Computed values

ordered Sn$_{0.125}$Ge$_{0.875}$ in P3m1, No. 156; PBEsol; unit-cell parameter a 4.091 angstrom; lattice parameter c 13.45 angstrom
WCuAl4 in Cmme, (110) surface, 4.5 Å film; PBEsol; surface energy per unit area 1.55 J/m2
Hf2ZrTiO8 in I-42m, neutral Zr-on-Hf antisite, 24-atom cell; PBEsol; average outward movement of the atoms coordinating the defect site 0.015 angstrom; maximum host-atom displacement 0.016 angstrom
GeSi2N4 in Cc, Cr substituting for Ge, 1 in 4; PBEsol; M$_{tot}$ per cell 1.999 Bohr magnetons; highest spin magnetic moment among all atomic sites 1.753 Bohr magnetons
ordered MgS$_{0.5}$Se$_{0.5}$ in R3m, No. 160, (11$\bar{2}$0) slab, 10.1 Å film; PBE; electron affinity (EA) 3.46 eV
SnGeSi4 in Cm; PBEsol; average DOS within approximately ±0.4 eV of the Fermi level 0.051 states/eV per atom
tungsten telluride WTe$_{2}$, I on the Te site (ITe) in a sheet, under +2% of biaxial strain in its plane, 7.14% I; PBEsol (remark: doubtful: the moment doesn't fit the electron count, so bands are partly filled on this k-mesh); M$_{tot}$ per cell 0.542 Bohr magnetons; highest spin magnetic moment among all atomic sites 0.080 Bohr magnetons
Sr2CaF6 in P-3m1, neutral Ca vacancy, 36-atom cell, from the pure elements; PBE (remark: doubtful: it includes the strain energy of another functional's geometry); formation energy 13.72 eV